crystal & system & method & remark & classical activation energy for hole capture at charge -1, from the CC diagram [eV] & nonradiative hole capture barrier in the Marcus approximation, charge state -1 before capture [eV] \\
\hline
baddeleyite-type HfO$_2$ & In$_\text{Hf}$, spin magnetic moments of 1 and 0 μB in charge states 0 and -1, respectively & r²SCAN & the same atoms are lower as another defect; depends on the cell's size; the host also self-traps holes; from an extrapolated curve; such barriers missed their lab check, and real ones can be far lower & 0.04 & 0.04 \\